Calculated properties

ordered Ta0.5Nb0.5P2 (P-1) was studied in DFT (r2SCAN), where its energy of mixing from NbP2 and TaP2 in the C2/m structure equals -0.718 meV/atom.